First-principles data

Task: estimate the the Bethe-Salpeter equation (on r2SCAN's bands) result for Tl2GeF6 [Fm-3m] (gap: HSE06).
Answer: lowest singlet exciton binding energy from the Bethe–Salpeter equation 0.962 eV, splitting between the lowest singlet and the lowest bright exciton 0.000 meV, total oscillator strength of the lowest bright exciton 13.03 per nm³, first bright exciton's oscillator strength in its most strongly absorbed polarisation 13.0 per nm³ and energy of the lowest singlet exciton relative to the lowest triplet 934.6 meV

Q: What does the Bethe-Salpeter equation (on r2SCAN's bands) give for ordered NbBr3.5Cl0.5 [Cc] (gap: HSE06)?
A: The lowest singlet exciton binding energy from the Bethe–Salpeter equation is 0.636 eV and the energy of the lowest singlet exciton relative to the lowest triplet is 302.1 meV.

Q: What does the Bethe-Salpeter equation (on r2SCAN's bands) give for Ag2TiBr6 [R-3] (gap: HSE06)?
A: The lowest singlet exciton binding energy from the Bethe–Salpeter equation is 0.585 eV, the splitting between the lowest singlet and the lowest bright exciton is 184 meV, the E(first non-dark singlet) − E(S1) is 184 meV, the total oscillator strength of the lowest bright exciton is 1.57 per nm³, the first bright exciton's oscillator strength in its most strongly absorbed polarisation is 2.4 per nm³ and the energy of the lowest singlet exciton relative to the lowest triplet is 95.5 meV.

Q: What does the Bethe-Salpeter equation (on r2SCAN's bands) give for HgCs2OBr2 [C2/m] (gap: HSE06)?
A: The lowest singlet exciton binding energy from the Bethe–Salpeter equation is 1.245 eV, the splitting between the lowest singlet and the lowest bright exciton is 808 meV, the total oscillator strength of the lowest bright exciton is 0.65 per nm³, the first bright exciton's oscillator strength in its most strongly absorbed polarisation is 1.9 per nm³ and the energy of the lowest singlet exciton relative to the lowest triplet is 435.7 meV.